Calculated properties

Calculations on Cr (space group Im-3m) (+1% biaxial strain in the (001) plane, other dimensions held) with r2SCAN meta-GGA yield a DOS within ~0.2 eV of EF of 0.632 states/eV per atom, an average Fermi velocity of 5.521 10⁵ m/s and a mean in-plane stress σ∥ (positive = tensile) of 6.611 GPa. With DFT (PBEsol), we obtain for Y4FeRuCo2 (space group Pm) (+1.5% biaxial strain in the (010) plane) a DOS within ~0.2 eV of EF of 1.001 states/eV per atom, a DOS spin polarization near EF of -33.79 %, a largest local spin magnetic moment μ_spin of 1.337 μB, an E_strained − E_unstrained of 3.679 meV per atom and a mean in-plane stress σ∥ (positive = tensile) of 1.888 GPa. With HISS, we obtain for Ag2Ta5W (space group P-4m2, No. 115) a DOS within ~0.2 eV of EF of 0.944 states/eV per atom. Calculations on BiNiNb2 (space group P21/m, No. 11) ((010) biaxial strain, ε∥ = +1%, ε⊥ = 0) with DFT (PBEsol) yield a DOS within ~0.2 eV of EF of 0.854 states/eV per atom, an E_strained − E_unstrained of 3.152 meV per atom and a mean in-plane stress σ∥ (positive = tensile) of 2.671 GPa. With SCAN+rVV10, we obtain for RuSr2S4 (space group I4/mmm, No. 139) (1 GPa) a DOS within ~0.2 eV of EF of 0.617 states/eV per atom. With TM, we obtain for CsTlRuH6 (space group F-43m) a DOS within ~0.2 eV of EF of 0.930 states/eV per atom. Calculations on Fe4PdPt3 (space group P4mm, No. 99) with PBEsol+SOC yield a DOS within ~0.2 eV of EF of 0.790 states/eV per atom, a largest local spin magnetic moment μ_spin of 2.842 μB and a maximum absolute m_orb over all atomic sites of 0.069 μB. Calculations on Mn2B (space group I4/mcm, No. 140) (+1.5% axial strain in the [100] direction) with DFT-LDA yield a DOS within ~0.2 eV of EF of 0.811 states/eV per atom. Calculations on Ba2YZrO6 (space group C2/m) (+2.25% biaxial strain in the (010) plane) with DFT (PBEsol) yield a DOS within ~0.2 eV of EF of 1.011 states/eV per atom, an E_strained − E_unstrained of 10.23 meV per atom and a mean in-plane stress σ∥ (positive = tensile) of 4.769 GPa. With r2SCAN meta-GGA, we obtain for Al4In2LuY (space group P4/mmm, No. 123) a DOS within ~0.2 eV of EF of 0.359 states/eV per atom, a polycrystalline shear modulus in the Voigt-Reuss-Hill approximation of 58.34 GPa, a Hill-averaged Young's modulus of 138.7 GPa, a C11 of 152.2 GPa, a C12 of 40.37 GPa and a C13 of 33.35 GPa. Calculations on Al2SnNi4Y (space group R-3m, No. 166) (at the lattice parameters of YNi4GaAl2) with r2SCAN meta-GGA yield a DOS within ~0.2 eV of EF of 0.541 states/eV per atom, a polycrystalline shear modulus in the Voigt-Reuss-Hill approximation of 53.48 GPa, a Hill-averaged Young's modulus of 143.1 GPa, a C11 of 268.6 GPa, a C12 of 134.1 GPa and a C13 of 116.6 GPa. With SCAN, we obtain for Cr2B3 (space group Cmcm, No. 63) (+3.6% shear, axes [100] and [001]) a DOS within ~0.2 eV of EF of 0.558 states/eV per atom. With BEEF-vdW, we obtain for AlNi2Ca2 (space group Immm, No. 71) a DOS within ~0.2 eV of EF of 0.555 states/eV per atom. Calculations on Nb2PtS4Se2 (space group C2/m, No. 12) with r²SCAN+D3(BJ) yield a DOS within ~0.2 eV of EF of 0.169 states/eV per atom. Calculations on Al2CuAg2 (space group C2/m, No. 12) with DFT (PBEsol) yield a DOS within ~0.2 eV of EF of 0.244 states/eV per atom. Calculations on Ga2Co3Ni3 (space group Pmmm, No. 47) with PBEsol+SOC yield a DOS within ~0.2 eV of EF of 1.103 states/eV per atom, a largest local spin magnetic moment μ_spin of 1.423 μB and a maximum absolute m_orb over all atomic sites of 0.071 μB.